Computed values

Q: What does rev-vdW-DF2 give for CH3CH2C(O)CCHCCHCH adsorbed on the Mo (110) facet?
A: The shortest bond from adsorbate C to surface Mo is 2.14 Å, the shortest bond from adsorbate O to surface Mo is 2.13 Å, the longest C-C bond length within the adsorbate is 1.54 Å and the C-O bond length within the adsorbate is 1.40 Å.